DFT results

transition-state theory on optB88-vdW//r2SCAN+rVV10 (no better than guessing on published processes) predicts that the initial uptake of tricarbonyl(trimethylenemethane)ruthenium after the inhibitor butyltrihydroxysilane (100 Pa; a full layer wherever it stays) on bare TiN(100) compared with a-Si3N4 terminated by 4.3 NH2 and 4.3 NH groups per nm² (precursor pressure at the surface 10 Pa) (remark: r2SCAN+rVV10 missed its lab check on sticking probabilities; first steps on ideal surfaces, not a film's selectivity; one patch of a glass that a learned potential made; the slab has a lower form; this approach missed its lab check on selectivity; uptake on Si3N4 is rough; uptake on TiN(100) may be too low) has a log10(rate on TiN(100) / rate on Si3N4) at 150 °C of -79.7, a log10(rate on TiN(100) / rate on Si3N4) at 250 °C of -64.9 and a log10(rate on TiN(100) / rate on Si3N4) at 350 °C of -54.8.